First-principles data

With B3LYP-D4/C-PCM, we obtain for the second transition state in the aqueous cleavage of the Si-O bond of SiF3-OSiH3 (a cluster model of SiO2) by H3PO4 (3 further explicit waters, etchant at 1 mol/L, associative path; at this point: Si-O forms) an interatomic distance r(Si-O) for the bond to the departing group of 1.682 Å, a magnitude of the unstable-mode frequency of 61 1/cm, a r(Si–O, forming) of 2.912 Å and a bond angle between the attacking and departing groups of 75 °.